First-principles data

Q: What does PBE give for Zn$_{5}$SSe$_{2}$Te$_{2}$ [R3m] (+2.4% uniaxial strain along [11-20], other dimensions held) (remark: doubtful: the differences between the cells may be largely numerical noise or rounding)?
A: The effective mass of electrons is 0.08 mₑ.

Task: estimate the PBEsol result for Sn$_{3}$GeO$_{4}$ [C2/m] (+3% uniaxial strain along [001]) (remark: doubtful: the gap is so narrow that the bands may be inverted).
Answer: effective mass of electrons 0.30 mₑ

Q: What does r2SCAN give for LaNbO$_{4}$ [Cmmm]?
A: The effective mass of electrons is 0.82 mₑ.

Task: estimate the PBE+D3 result for Bi$_{4}$Se$_{3}$Te$_{3}$ [Pm] (+0.5% biaxial strain in the (001) plane) (remark: doubtful: the k-points may have missed a band edge, or a crossing of bands).
Answer: effective mass of electrons 0.12 mₑ

Q: What does SCAN give for Sn$_{9}$Pb$_{3}$O$_{16}$ [C222]?
A: The effective mass of electrons is 0.29 mₑ.

Task: estimate the PBEsol result for Sc$_{2}$InN$_{3}$ [P$\bar{3}$m1] (+2% uniaxial strain along [0001], other dimensions held).
Answer: effective mass of electrons 0.48 mₑ

Q: What does PBEsol give for BaSrHfPbO$_{6}$ [F$\bar{4}$3m] (on the lattice of BaSrHfTiO6) (remark: doubtful)?
A: The effective mass of electrons is 0.36 mₑ.

Task: estimate the r2SCAN result for YAl$_{2}$GaN$_{4}$ [I4/mmm].
Answer: effective mass of electrons 0.23 mₑ

Task: estimate the PBE result for Li$_{2}$BiNbO$_{6}$ [R$\bar{3}$] (-0.5% biaxial strain in the (0001) plane).
Answer: effective mass of electrons 0.73 mₑ

Q: What does PBE give for BaSc$_{2}$TiO$_{6}$ [R32]?
A: The effective mass of electrons is 1.07 mₑ.

Task: estimate the r2SCAN result for a two-dimensional (2D) nanosheet of As$_{4}$Se$_{3}$S$_{3}$ (remark: doubtful: the differences between the cells may be largely numerical noise or rounding).
Answer: effective mass of electrons 1.03 mₑ

Q: What does LDA give for Hg6Si2O7 [C2/m] (+1.6% uniaxial strain along [100])?
A: The effective mass of electrons is 0.64 mₑ.

Task: estimate the mBJ result for KLiNb$_{2}$O$_{6}$ [R3].
Answer: effective mass of electrons 1.07 mₑ

Q: What does SCAN give for chalcopyrite MgSiP$_{2}$ [I$\bar{4}$2d]?
A: The effective mass of electrons is 0.35 mₑ.

Q: What does PBE give for Y$_{3}$In$_{2}$GaN$_{6}$ [P4mm]?
A: The effective mass of electrons is 0.10 mₑ.

Task: estimate the LAK result for LaLuTaNbO$_{8}$ [P2].
Answer: effective mass of electrons 2.88 mₑ

Q: What does WC give for SrMgFeH$_{6}$ [F$\bar{4}$3m]?
A: The effective mass of electrons is 0.87 mₑ.

Task: estimate the PBE+D3 result for BeS$_{2}$ [Cccm].
Answer: effective mass of electrons 0.28 mₑ

Task: estimate the PBEsol result for CdZnO$_{2}$ [R$\bar{3}$m] (on the lattice of MgZnO2).
Answer: effective mass of electrons 0.20 mₑ

Q: What does LDA+U give for tetragonal BiFeO$_{3}$ (+1.6% biaxial strain in the (001) plane, other dimensions held)?
A: The effective mass of electrons is 0.32 mₑ.

Q: What does LDA give for PbCdSe$_{2}$ [R$\bar{3}$m] (remark: doubtful: the gap is so narrow that the bands may be inverted)?
A: The effective mass of electrons is 0.19 mₑ.

Task: estimate the GLLB-SC result for A-type Y$_{2}$O$_{3}$ (at 2.5 GPa).
Answer: effective mass of electrons 0.90 mₑ

Task: estimate the r2SCAN result for MgO (+3% biaxial strain in the (001) plane).
Answer: effective mass of electrons 0.35 mₑ

Q: What does RPBE give for Cd$_{3}$HgZn$_{2}$S$_{6}$ [Cm] (+2.4% uniaxial strain along [100], other dimensions held)?
A: The effective mass of electrons is 0.14 mₑ.